First-principles data

Ta₄CoP(101) surface (P4/mcc), thickness t = 5.7 Å by r²SCAN+rVV10 (remark: doubtful: it includes the strain energy of another functional's geometry) => surface energy 3.00 J/m²
Cs₂Na₂SeTe (P4mm) by mBEEF => mean atomic volume 37.5 A^3/atom
Cd₆SSe₂Te₃ (P4̄m2), Vac_Cd⁰ (site 1 of 3), 24-atom cell, chemical potentials of the pure elements by PET-OMat-S (machine-learned potential) (remark: doubtful: the cell, or its vacuum, may be too small for this result) => defect formation enthalpy ΔH_f 2.19 eV
ScIn₂GaN₄ (R3m) by revPBE0 => calculated maximum gap around the Fermi energy 3.038 eV, calculated electronic gap between occupied and empty levels 3.038 eV
ZrTi₆Ge₄ (C2/m) by DFT (r2SCAN) => a 9.455 Å, b 5.460 Å, c 7.721 Å
MgZrAl(101̄0) surface (P6̄2m), thickness t = 13.6 Å by DFT (r2SCAN) => WF 3.88 eV
BeTlSbCl₆ (P3), two-dimensional crystal, 1-layer by r²SCAN+rVV10 => hole conductivity effective mass (directional harmonic mean) 2.531 mₑ
Sr₂WO₄ (Fmmm) by DFT (PBEsol) => electronic density of states near the Fermi level (within about 0.4 eV) 0.344 states/eV per atom
ZnSnBi₂ (I4̄2d) by PET-OMat-S (machine-learned potential) => heat of formation 0.10 eV per atom
NaRhSe2 (R-3m) by TM => hole conductivity effective mass (directional harmonic mean) 1.684 mₑ
SnSeTe(100) surface (C2/m), thickness t = 5.8 Å by hybrid DFT (HSE06) (remark: doubtful) => calculated energy gap 0.38 eV
Cr₄Ru, (100)-oriented film, ~10 Å slab cut parallel to {210} of the cubic parent structure, with W occupying the outermost Cr sites by DFT (r2SCAN) => WF 4.29 eV